DFT results

Within r²SCAN+rVV10, rutile-structured TiO2 with V-for-Ti and N-for-O substitutions (1 and 1, respectively, per 8-f.u. supercell) (most stable configuration found, cell and ions fully relaxed, Cm symmetry, ideal rutile axes (a ≤ b)) (remark: this method missed its lab check; the cell is polar, so this may be a frozen ferroelectric's response; undoped rutile TiO2 comes out much too soft) is found to have an a-axis soft-mode frequency of 74 cm^-1, a polar soft-mode frequency ω_SM along b of 74 cm^-1, an ω_soft (E ∥ c) of 90 cm^-1, a ratio of the soft-mode dielectric strength to the ionic permittivity along a of 0.11, a b-axis soft-mode contribution normalized to the b-axis ionic dielectric constant of 0.11 and a ratio of the soft-mode dielectric strength to the ionic permittivity along c of 0.14. Bi-doped rutile TiO2 with 2 Bi replacing Ti and 1 O vacancy per 12 formula units (minimum-energy configuration among those sampled, fully optimized, Pm symmetry, axes as in undistorted rutile, ordered a ≤ b) was studied in r²SCAN+rVV10 (remark: this method missed its lab check; the rutile cell is partly reconstructed; the rutile cell can't hold a distortion that may lower it; functionals disagree on whether it's polar; the cell is polar, so this may be a frozen ferroelectric's response; its symmetry isn't settled; undoped rutile TiO2 comes out much too soft), where its a-axis soft-mode frequency equals 12 cm^-1, its polar soft-mode frequency ω_SM along b equals 12 cm^-1, its ω_soft (E ∥ c) equals 110 cm^-1, its ratio of the soft-mode dielectric strength to the ionic permittivity along a equals 0.33, its b-axis soft-mode contribution normalized to the b-axis ionic dielectric constant equals 0.33 and its ratio of the soft-mode dielectric strength to the ionic permittivity along c equals 0.21. rutile TiO2 ((100) film at -2% biaxial strain, space group Pnnm, the ideal rutile cell's axes) was studied in LDA (remark: the same calculation in r2SCAN+rVV10 missed its lab check; r2SCAN+rVV10 missed a lab check of how strain shifts anatase's soft mode; undoped rutile TiO2 comes out much too soft), where its a-axis soft-mode frequency equals 135 cm^-1, its polar soft-mode frequency ω_SM along b equals 162 cm^-1, its ω_soft (E ∥ c) equals 171 cm^-1, its ratio of the soft-mode dielectric strength to the ionic permittivity along a equals 0.97, its b-axis soft-mode contribution normalized to the b-axis ionic dielectric constant equals 0.95 and its ratio of the soft-mode dielectric strength to the ionic permittivity along c equals 1. the Ruddlesden-Popper phase Sr3Ti2O7 ((001)-oriented film under -0.5% biaxial strain, space group I4/mmm, axes of the ideal Ruddlesden-Popper cell with a ≤ b) was studied in r²SCAN+rVV10 (remark: this method missed its lab check; r2SCAN+rVV10 missed a lab check of how strain shifts anatase's soft mode), where its a-axis soft-mode frequency equals 140 cm^-1, its polar soft-mode frequency ω_SM along b equals 140 cm^-1, its ω_soft (E ∥ c) equals 198 cm^-1, its ratio of the soft-mode dielectric strength to the ionic permittivity along a equals 0.37, its b-axis soft-mode contribution normalized to the b-axis ionic dielectric constant equals 0.37 and its ratio of the soft-mode dielectric strength to the ionic permittivity along c equals 0.33. the Ruddlesden-Popper phase Sr5Ti4O13 ((001) film at +0.5% biaxial strain, space group Ccc2, the ideal Ruddlesden-Popper cell's axes a ≤ b) was studied in r²SCAN+rVV10 (remark: this method missed its lab check; functionals disagree on whether it's polar; the cell is polar, so this may be a frozen ferroelectric's response; its symmetry isn't settled; r2SCAN+rVV10 missed a lab check of how strain shifts anatase's soft mode), where its a-axis soft-mode frequency equals 43 cm^-1, its polar soft-mode frequency ω_SM along b equals 43 cm^-1, its ω_soft (E ∥ c) equals 172 cm^-1, its ratio of the soft-mode dielectric strength to the ionic permittivity along a equals 0.54, its b-axis soft-mode contribution normalized to the b-axis ionic dielectric constant equals 0.54 and its ratio of the soft-mode dielectric strength to the ionic permittivity along c equals 0.12. the 8-formula-unit anatase TiO2 cell containing 1 substitutional Dy_Ti and 1 interstitial H_i (space group P1, fully optimized lattice, most stable atomic arrangement found, axes referred to ideal anatase with a ≤ b) was studied in LDA (remark: the same calculation in r2SCAN+rVV10 missed its lab check; the cell is polar, so this may be a frozen ferroelectric's response), where its a-axis soft-mode frequency equals 269 cm^-1, its polar soft-mode frequency ω_SM along b equals 125 cm^-1, its ω_soft (E ∥ c) equals 355 cm^-1, its ratio of the soft-mode dielectric strength to the ionic permittivity along a equals 0.35, its b-axis soft-mode contribution normalized to the b-axis ionic dielectric constant equals 0.17 and its ratio of the soft-mode dielectric strength to the ionic permittivity along c equals 0.11. Within LDA, a perovskite (SrHfO3)_8 cell with Sc occupying 1 and Nb occupying 1 of the Hf positions (most favorable arrangement found, cell and ions relaxed, space group P-1, referred to pseudo-cubic axes a ≤ b ≤ c) (remark: the same calculation in r2SCAN+rVV10 missed its lab check) is found to have an a-axis soft-mode frequency of 147 cm^-1, a polar soft-mode frequency ω_SM along b of 144 cm^-1, an ω_soft (E ∥ c) of 144 cm^-1, a ratio of the soft-mode dielectric strength to the ionic permittivity along a of 0.15, a b-axis soft-mode contribution normalized to the b-axis ionic dielectric constant of 0.13 and a ratio of the soft-mode dielectric strength to the ionic permittivity along c of 0.08. Within LDA, the Ruddlesden-Popper phase Sr3Zr2O7 ((001) film at 0% biaxial strain, space group Cmc21, the ideal Ruddlesden-Popper cell's axes a ≤ b) (remark: the same calculation in r2SCAN+rVV10 missed its lab check; r2SCAN+rVV10 missed a lab check of how strain shifts anatase's soft mode) is found to have an a-axis soft-mode frequency of 143 cm^-1, a polar soft-mode frequency ω_SM along b of 143 cm^-1, an ω_soft (E ∥ c) of 159 cm^-1, a ratio of the soft-mode dielectric strength to the ionic permittivity along a of 0.17, a b-axis soft-mode contribution normalized to the b-axis ionic dielectric constant of 0.17 and a ratio of the soft-mode dielectric strength to the ionic permittivity along c of 0.16. anatase TiO2 with 1 Zn for Ti and 2 interstitial H in 8 formula units (lowest arrangement found, stress-free, space group P1, the ideal anatase cell's axes a ≤ b) was studied in PBEsol (remark: the same calculation in r2SCAN+rVV10 missed its lab check), where its a-axis soft-mode frequency equals 92 cm^-1, its polar soft-mode frequency ω_SM along b equals 99 cm^-1, its ω_soft (E ∥ c) equals 283 cm^-1, its ratio of the soft-mode dielectric strength to the ionic permittivity along a equals 0.39, its b-axis soft-mode contribution normalized to the b-axis ionic dielectric constant equals 0.33 and its ratio of the soft-mode dielectric strength to the ionic permittivity along c equals 0.41. Within r²SCAN+rVV10, anatase TiO2 with 1 Mg for Ti and 2 F for O in 16 formula units (lowest arrangement found, stress-free, space group C2, the ideal anatase cell's axes a ≤ b) (remark: this method missed its lab check) is found to have an a-axis soft-mode frequency of 259 cm^-1, a polar soft-mode frequency ω_SM along b of 259 cm^-1, an ω_soft (E ∥ c) of 332 cm^-1, a ratio of the soft-mode dielectric strength to the ionic permittivity along a of 0.19, a b-axis soft-mode contribution normalized to the b-axis ionic dielectric constant of 0.19 and a ratio of the soft-mode dielectric strength to the ionic permittivity along c of 0.61. Al-doped rutile TiO2 with 2 Al replacing Ti and 1 O vacancy per 16 formula units ((101) film, biaxial strain ε = -2%, minimum-energy configuration among those sampled, P1, ideal rutile coordinate system) was studied in r²SCAN+rVV10 (remark: this method missed its lab check; the rutile cell can't hold a distortion that may lower it; for one orientation of the dopants; the cell is polar, so this may be a frozen ferroelectric's response; r2SCAN+rVV10 missed a lab check of how strain shifts anatase's soft mode; undoped rutile TiO2 comes out much too soft), where its a-axis soft-mode frequency equals 75 cm^-1, its polar soft-mode frequency ω_SM along b equals 75 cm^-1, its ω_soft (E ∥ c) equals 65 cm^-1, its ratio of the soft-mode dielectric strength to the ionic permittivity along a equals 0.18, its b-axis soft-mode contribution normalized to the b-axis ionic dielectric constant equals 0.16 and its ratio of the soft-mode dielectric strength to the ionic permittivity along c equals 0.50. Within LDA, rutile-structured TiO2 with Ti-site co-substitution of 1 Ca and 2 Ta per 8-f.u. supercell (most stable configuration found, cell and ions fully relaxed, Cm symmetry, ideal rutile axes (a ≤ b)) (remark: the same calculation in r2SCAN+rVV10 missed its lab check; the cell is polar, so this may be a frozen ferroelectric's response; undoped rutile TiO2 comes out much too soft) is found to have an a-axis soft-mode frequency of 59 cm^-1, a polar soft-mode frequency ω_SM along b of 59 cm^-1, an ω_soft (E ∥ c) of 104 cm^-1, a ratio of the soft-mode dielectric strength to the ionic permittivity along a of 0.24, a b-axis soft-mode contribution normalized to the b-axis ionic dielectric constant of 0.24 and a ratio of the soft-mode dielectric strength to the ionic permittivity along c of 0.32. rutile TiO2 with 2 Sc for Ti and 1 O vacancy in 8 formula units (lowest arrangement found, stress-free, space group Imm2, the ideal rutile cell's axes a ≤ b) was studied in PBEsol (remark: the same calculation in r2SCAN+rVV10 missed its lab check; undoped rutile TiO2 comes out much too soft), where its a-axis soft-mode frequency equals 216 cm^-1, its polar soft-mode frequency ω_SM along b equals 216 cm^-1, its ω_soft (E ∥ c) equals 258 cm^-1, its ratio of the soft-mode dielectric strength to the ionic permittivity along a equals 0.50, its b-axis soft-mode contribution normalized to the b-axis ionic dielectric constant equals 0.50 and its ratio of the soft-mode dielectric strength to the ionic permittivity along c equals 0.31. Within PBEsol, rutile TiO2 with 2 Al for Ti and 1 O vacancy in 16 formula units (lowest arrangement found, (110) film strained 50% of the way to the lattice of MoO2, space group Cm, the ideal rutile cell's axes a ≤ b) (remark: the same calculation in r2SCAN+rVV10 missed its lab check; the rutile cell can't hold a distortion that may lower it; for one orientation of the dopants; the cell is polar, so this may be a frozen ferroelectric's response; r2SCAN+rVV10 missed a lab check of how strain shifts anatase's soft mode; undoped rutile TiO2 comes out much too soft) is found to have an a-axis soft-mode frequency of 59 cm^-1, a polar soft-mode frequency ω_SM along b of 59 cm^-1, an ω_soft (E ∥ c) of 92 cm^-1, a ratio of the soft-mode dielectric strength to the ionic permittivity along a of 0.48, a b-axis soft-mode contribution normalized to the b-axis ionic dielectric constant of 0.48 and a ratio of the soft-mode dielectric strength to the ionic permittivity along c of 0.32. perovskite-type SrTiO3 in which calcium replaces 6 of the strontium atoms in 8 formula units (stress-free crystal modeled by one SQS with P42mc symmetry, pseudocubic lattice constants a ≤ b ≤ c) was studied in r²SCAN+rVV10 (remark: this method missed its lab check; the perovskite cell's tilts and polarity may come from its cation order; the cell is polar, so this may be a frozen ferroelectric's response; omits the quantum motion that keeps real SrTiO3 non-polar), where its a-axis soft-mode frequency equals 93 cm^-1, its polar soft-mode frequency ω_SM along b equals 93 cm^-1, its ω_soft (E ∥ c) equals 92 cm^-1, its ratio of the soft-mode dielectric strength to the ionic permittivity along a equals 0.64, its b-axis soft-mode contribution normalized to the b-axis ionic dielectric constant equals 0.64 and its ratio of the soft-mode dielectric strength to the ionic permittivity along c equals 0.41. Within PBEsol, a perovskite SrTiO3/SrZrO3 (001) superlattice (1 and 1 cation planes in turn, stress-free, space group Pc, pseudocubic axes a ≤ b) (remark: the same calculation in r2SCAN+rVV10 missed its lab check; the cell is polar, so this may be a frozen ferroelectric's response; omits the quantum motion that keeps real SrTiO3 non-polar) is found to have an a-axis soft-mode frequency of 229 cm^-1, a polar soft-mode frequency ω_SM along b of 229 cm^-1, an ω_soft (E ∥ c) of 83 cm^-1, a ratio of the soft-mode dielectric strength to the ionic permittivity along a of 0.19, a b-axis soft-mode contribution normalized to the b-axis ionic dielectric constant of 0.19 and a ratio of the soft-mode dielectric strength to the ionic permittivity along c of 0.11.